Computed values

Compound & Space group & System & Theory & Surface energy γ [J m⁻²] \\
\hline
Ag2In2TeS3 & C2 & (101) surface & r2SCAN & 0.41 \\
GeO2 & I-42d & (112) surface & r2SCAN & 1.27 \\
MoNi5Cu2 & I4/mmm & (001) surface, no spin & r2SCAN & 1.96 \\
stannite-type Cu2HgGeTe4 & - & (110) slab & r²SCAN+rVV10 & 0.50 \\
double perovskite Ca2InTaO6 & - & (11-1) slab & r2SCAN & 1.37 \\
GeAs3S6 & R3 & (11-23) surface & r²SCAN+rVV10 & 0.24 \\
VTe2 & P-3m1 & (0001) surface & r²SCAN+rVV10 & 0.20 \\
ScNiGa2 & Cmcm, No. 63 & (021) slab, spin-paired calculation & r2SCAN & 1.62 \\
Ag2InBSe4 & I-4, No. 82 & (100) slab & r²SCAN+rVV10 & 0.68 \\
Rb4PaO5 & I4, No. 79 & (101) slab & r2SCAN & 0.37 \\
Cd2TeSe & P-4m2, No. 115 & (100) slab & r²SCAN+rVV10 & 0.41 \\
Sr3Sc4O9 & R3, No. 146 & (01-12) slab & r2SCAN & 1.04 \\
Ti4SiC2 & Cmcm, No. 63 & (001) slab & r2SCAN & 2.31 \\
NaTl3Th2Te6 & C2/m & (001) surface & r²SCAN+rVV10 & 0.30 \\
Ti4NbGe3 & P-31m & (2-1-12) surface & r2SCAN & 1.94 \\
Na2HgF6 & Pnnm, No. 58 & (100) slab & r2SCAN & 0.18 \\